DFT results

DFT-r2SCAN predicts that a nickel-on-cobalt substitution (next to 6 Co, 2 Ge and 3 Si) in Co7Ge3Si (space group #156) (substitution level 1/21) (remark: doubtful: the cells may differ in a second way, such as a distortion that only some of them made, so their differences needn't come from the stated change) has a ΔE_sub of -0.53 eV.
DFT-HSE06 predicts that a tantalum-on-vanadium substitution (site 1 of 3) in V3TiO8 (space group #1) (substitution level 1/9) (remark: doubtful: the cell isn't fully relaxed) has a ΔE_sub of -2.06 eV.
PET-MAD-S 1.6 (machine-learned potential) gives an antimony-on-palladium substitution in B2 CuPd (substitution level 1/16) a ΔE_sub of 0.14 eV.
vdW-DF2 gives a titanium-on-zirconium substitution (site 3 of 3) in Zr5HfP6 (space group #12) (substitution level 1/15) (remark: doubtful: it includes the strain energy of another functional's geometry) a ΔE_sub of 0.64 eV.
DFT-HSE06 predicts that a cadmium-on-silver substitution (13-fold site) in Al4Cu3Ag2Ti (space group #8) (substitution level 1/6) has a ΔE_sub of 0.30 eV.
DFT-HSE06 predicts that Ti substituting for Ta in TaVAl6 (space group P4/mmm) (1 in 4) (remark: doubtful: it includes the strain energy of another functional's geometry) has a ΔE_sub of -0.15 eV.
DFT-r2SCAN predicts that a lead-on-titanium substitution in ZnTi2N MAX phase (substitution level 1/16) has a ΔE_sub of 3.37 eV.
r2SCAN+D3(BJ) predicts that Na substituting for In (6-fold site) in In3Se4 (space group R-3m) (1 in 12) (remark: doubtful) has a ΔE_sub of -1.47 eV.
HSE06+D3(BJ) gives a lutetium-on-hafnium substitution (site 1 of 2) in SnHfS4 (space group #156) (substitution level 1/6) (remark: doubtful) a ΔE_sub of 0.88 eV.
DFT-r2SCAN predicts that an antimony-on-silicon substitution in Cu2ScSi (space group #63) (substitution level 1/8) has a ΔE_sub of 0.41 eV.
DFT-HSE06 gives an indium-on-silicon substitution in ZnLaSi (space group #194) (substitution level 1/12) (remark: doubtful: it includes the strain energy of another functional's geometry) a ΔE_sub of 0.95 eV.
DFT (LDA) predicts that a gallium-on-zinc substitution (site 2 of 4) in ordered Cd0.125Hg0.375Zn0.5S (space group #156) (substitution level 1/12) (remark: doubtful: it includes the strain energy of another functional's geometry) has a ΔE_sub of 1.14 eV.
DFT-HSE06 predicts that an iridium-on-ruthenium substitution in pyrite-type ruthenium oxide (substitution level 1/8) has a ΔE_sub of 0.39 eV.
PBEsol+D3(BJ) gives an indium-on-tin substitution in barium tin oxide (BaSnO3) (space group #74) (substitution level 1/6) (remark: doubtful: it includes the strain energy of another functional's geometry) a ΔE_sub of 2.42 eV.
DFT-HSE06 predicts that a molybdenum-on-tungsten substitution in tungsten dinitride (WN2) (space group #227) (substitution level 1/8) has a ΔE_sub of 0.60 eV.
PET-OMat-S (machine-learned potential) predicts that a boron-on-silicon substitution in ordered Si0.5Ge0.25Sn0.25 (space group #42) (substitution level 1/16) has a ΔE_sub of 0.76 eV.
DFT-r2SCAN predicts that a zirconium-on-calcium substitution in MgCaBa (space group #12) (substitution level 1/12) has a ΔE_sub of 1.66 eV.
DFT-PBEsol predicts that a gold-on-cobalt substitution in CoCaSb2 (space group #129) (substitution level 1/8) has a ΔE_sub of 0.09 eV.
vdW-DF predicts that a potassium-on-barium substitution in GaSrBa2 (space group #123) (substitution level 1/16) (remark: doubtful: it includes the strain energy of another functional's geometry) has a ΔE_sub of 0.54 eV.
DFT-PBEsol gives P substituting for Sb in a sheet of GeSbTe3 (1 in 8) a ΔE_sub of 0.64 eV.
DFT-HSE06 gives an antimony-on-magnesium substitution in magnesium dioxide (MgO2) (space group #205) (substitution level 1/16) a ΔE_sub of 8.46 eV.
TM gives a tin-on-indium substitution (11-fold site) in In2Pd (space group #12) (substitution level 1/24) (remark: doubtful: it includes the strain energy of another functional's geometry) a ΔE_sub of -0.24 eV.
MACE-MPA-0 (machine-learned potential) predicts that a chlorine-on-oxygen substitution (site 1 of 4) in Ru3Ba4O10 (space group #64) (substitution level 1/20) has a ΔE_sub of 1.47 eV.
DFT-HSE06 gives an antimony-on-bismuth substitution in Bi3Zr4 (space group #220) (substitution level 1/12) a ΔE_sub of -0.89 eV.
PET-MAD-S 1.6 (machine-learned potential) gives an aluminum-on-cadmium substitution in ilmenite-type cadmium metastannate (substitution level 1/8) a ΔE_sub of -3.18 eV.
DFT-HSE06 gives a zinc-on-gallium substitution in GaZr4Ge7 (space group #5) (substitution level 1/4) a ΔE_sub of 0.45 eV.
DFT-r2SCAN gives a ruthenium-on-iron substitution in D019 GaFe3 (substitution level 1/18) a ΔE_sub of -0.13 eV.
SG4 predicts that Hg substituting for Cd in Cu2CdSiS2Se2 (space group C2) (1 in 4) (remark: doubtful: it includes the strain energy of another functional's geometry) has a ΔE_sub of 0.75 eV.
PET-OMat-S (machine-learned potential) gives an iron-on-ruthenium substitution (next to 4 Mo, 4 Ni and 4 Ru) in Ni3Ru4Mo (space group #25) (substitution level 1/16) a ΔE_sub of 0.07 eV.
SevenNet-l3i5 (machine-learned potential) gives a cobalt substitutional in rhombohedral elemental bismuth (substitution level 1/32) a ΔE_sub of 1.45 eV.
r2SCAN+SOC gives a silicon-on-germanium substitution (9-fold site) in Ni4Pd3Ge4 (space group #44) (substitution level 1/12) (remark: doubtful: it includes the strain energy of another functional's geometry) a ΔE_sub of -0.60 eV.
vdW-DF-cx gives a cadmium-on-gallium substitution in ordered Ba0.5Ca0.5ZnGa (space group #164) (substitution level 1/8) (remark: doubtful: it includes the strain energy of another functional's geometry) a ΔE_sub of 0.45 eV.